Simulation summary

the step Ir(acac)3* → Ir(acac)2* + acac* on the (211) face of iridium precovered by 5.5 CH₃ adsorbates per nm² (1.82 nm² cell, acac: acetylacetonate) was studied in rev-vdW-DF2 (remark: this method missed its lab check on clean surfaces' barriers), where its activation barrier from the adsorbed reactant equals 2.42 eV and its energy of the transition state relative to the gas-phase reactant equals 1.38 eV.
Within rev-vdW-DF2, the reaction Rh(EtCp)(cod)* → Rh(EtCp)* + cod* on Rh(211) precovered with 1.1 (EtCp) per nm² (1.78 nm² cell, cod: 1,5-cyclooctadiene) (remark: this method missed its lab check on clean surfaces' barriers; an adsorbate's ring lies on the surface, and has nearly left its metal; DFT didn't follow the whole path) is found to have an activation barrier from the adsorbed reactant of 0.15 eV.
Mo((CH₃)₃CN)2Cl₂(ads) → Mo((CH₃)₃CN)2Cl(ads) + Cl(ads) on the Mo(110) surface precovered with 11.4 H atoms per nm² (1.75 nm² cell) was studied in optB88-vdW//rev-vdW-DF2 (remark: the same calculation in rev-vdW-DF2 missed its lab check on clean surfaces' barriers; the barrier may be too high, as the path starts above the reactants' lowest state), where its activation barrier from the adsorbed reactant equals 0.55 eV and its energy of the transition state relative to the gas-phase reactant equals -3.70 eV.
the reaction HCHO* → CH2* + O* on Ru(0001) precovered with 1.3 dmpd per nm² (1.59 nm² cell, dmpd: 2,4-dimethylpentadienyl) was studied in RPBE//rev-vdW-DF2, where its activation barrier from the adsorbed reactant equals 1.08 eV and its reverse activation barrier from the separately adsorbed products equals 2.01 eV.